Computed values

When WNb3Ta2 in R-3m is calculated with HSE06 hybrid DFT, the volume is 18.1 Å³/atom.